{"compound": "amorphous InGaZnO4", "system": "Ga atom (bonded to 5 O at 1.88 to 1.97 Å), defect-free, quenched sample 7", "method": "HSE06 on r²SCAN geometries", "remark": "such values missed their lab check; a learned potential made the glass", "⁷¹Ga C_Q [MHz]": 15.9}